Simulation summary

* bare non-crystalline Al<sub>2</sub>O<sub>3</sub>, surface Al atom (bonded to 4 O, and to O of the adsorbate; 2.4 Å below the adsorbate-free surface's top heavy atom) beside intact adsorbed H2O, surface concentration Γ = 0.90 nm⁻²: r2SCAN on r2SCAN+rVV10 geometries (remark: one small patch, and a learned potential made the glass; at best metastable, as a reacted form is lower) Bader atomic charge q(Al) in the electronic ground state 2.51 e, net Bader charge of the core-ionized aluminum atom, core-hole charge included 2.96 e